Simulation summary

otherwise H-terminated Si(001)-2×1, band of the antisymmetric C-H stretch of CH3 bonded to Si (2 modes per cell) at the reacting site after the step SiH3CH3(g) → SiH2CH3* + H* (at the two atoms of one dimer (bare Ge and bare Ge)), 2.4 nm² surface cell
functional: DFT (PBEsol)
remark: not checked against measurements; the product may have lower forms; rough, from few k-points
total in-plane IR intensity per cell (both components added): 1.7 km/mol

S substituting for Si at the coherent interface of C54 TiSi2(001) with O-terminated α-quartz SiO2(0001), substituting on the most compressed Si site, one solute atom per 0.59 nm², matched at 1:1 surface cells, rotated by 0.1°, SiO2 strained by -2.9% and -3.4%, with a the shortest axis and c the longest
functional: r2SCAN meta-GGA
remark: not checked against measurements; an idealized interface, with no sites tried inside the SiO2; the solute relaxes over 1 Å off that site
E_seg relative to a substitutional site in bulk TiSi2 (negative if bound): -0.32 eV